Crystal	Space group	System	Functional	Remark	Result
Li10N3Br	P-6m2	+1% (0001) biaxial strain	MACE-MPA-0+D3(BJ) (machine-learned potential)	-	volume 12.5 Å³/atom
LaPtP	P6_3/mmc	-	r2SCAN	-	phonon-limited resistivity at 300 K 41.2 μΩ cm
Ta2SbAsO10	P-4	-	r2SCAN	doubtful: two programs disagree under PBEsol	hole mass (harmonic mean over directions) 2.803 m_e
Ca4Se3Te	I4/mmm	-	HSE06	-	calculated band gap 2.80 eV